Within r2SCAN, tetragonal Sr4Cu [I4/m] is found to have a resistivity–mean free path product (ρλ) of 28.2 ×10⁻¹⁶ Ω m², a min. plasma freq. of 2.72 eV, a maximum plasma frequency of 2.95 eV, a resistivity–mean free path product along the best axis of 25.2 ×10⁻¹⁶ Ω m² and a worst-axis ρ_0λ of 30.0 ×10⁻¹⁶ Ω m².